Computed values

| formula | symmetry | system | method | remark | result |
|---|---|---|---|---|---|
| GaAs | F-43m, #216 | carbon on the gallium sublattice at the Ga core of a vacancy-type Frank partial, Burgers vector 1/3⟨111⟩, line along ⟨110⟩, fault plane (111), lowest core structure found, one defect per 16.0 Å of line | DFT (r2SCAN) | not checked against measurements; includes the potential of a charged line, which depends on the cell | charge transition level ε(+1/-1) at the dislocation core, relative to the bulk VBM 0.26 eV |
| Si | Fd-3m, #227 | substitutional S on the Si site at the Lomer dislocation core, Burgers vector 1/2⟨110⟩, line along ⟨110⟩, glide plane (001), core structure: 5/7 ring, one defect per 15.4 Å of line | DFT (r2SCAN) | not checked against measurements; the crystal between the cell's cores is strongly sheared | charge transition level ε(+1/0) at the dislocation core, relative to the bulk VBM 0.34 eV; +2/+1 charge-state transition energy in the bulk crystal, away from the dislocation, referenced to the bulk valence band edge 0.23 eV; +1/0 charge-state transition energy in the bulk crystal, away from the dislocation, referenced to the bulk valence band edge 0.58 eV |